Compound; Space group; Case; Functional; Remark; Surface energy [J/m²]
La3RuN4F; I4/mcm; (111) surface; r2SCAN+rVV10; -; 1.20
Cl5 Cs1 Ge2; No. 31; (310) surface; r2SCAN+rVV10; -; 0.17
Ni3C; R-3c; (01-12) surface, no spin; r²SCAN; -; 2.00
Cs3Bi2V3O12; C2/c; (110) surface; r²SCAN; -; 0.31
Ta2NbB2; P4/mbm; (310) surface; r²SCAN; -; 3.55
C4 Ti2 V1 W1; No. 119; (100) surface; r²SCAN; -; 1.57
ordered CuBSe₁.₅S₀.₅; No. 31; (120) surface; r²SCAN; -; 0.32
Hf1 Mo1 Nb4 Ti2; No. 166; (011̄8) surface; GGA-PBEsol; -; 2.22
ordered SrIn₁.₅Ga₀.₅As₂; No. 156; (112̄0) surface; r²SCAN; -; 0.76
Se8 Sr1 Ta1 Ti1 Tl5; No. 3; (110) surface; r2SCAN+rVV10; -; 0.29
Ba1 Fe6 Ir2 Sb24 Th1; No. 148; (314̄2) surface, spin polarisation off; r²SCAN; may be polar; 1.02
LiLa2Mg16; R3m; (11-23) surface; r²SCAN; -; 0.88
La2 Mg2 Y1; No. 139; (001) surface; r²SCAN; -; 0.79
PbSn2S5; Pnma; (107) surface; r2SCAN+rVV10; -; 0.39
Cs3ReO5; P212121; (110) surface; r²SCAN; -; 0.19
Mg3 N5 Y3; No. 194; (101̄7) surface; r²SCAN; may be polar; 2.05
B1 Co1 O3; No. 167; (202̄5) surface, spin polarisation off; r²SCAN; may be polar; 1.81
trimagnesium dinitride (Mg₃N₂); No. 60; (211) surface; r²SCAN; -; 1.60
As1 Ca4 Li2 O2 Sb1; No. 123; (103) surface; r2SCAN+rVV10; -; 1.16
Os5 Sc1 Zr4; No. 83; (111) surface; r²SCAN; -; 2.85
B1 Re1 Ta1; No. 46; (010) surface; r²SCAN; -; 3.21
Mo2 Ru1 Se4; No. 2; (100) surface; r2SCAN+rVV10; -; 0.43
GdMnCu4; Cmmm; (001) surface; r²SCAN; -; 1.51
Ag1 K1 O4 Y2; No. 164; (011̄3) surface; r²SCAN; -; 0.78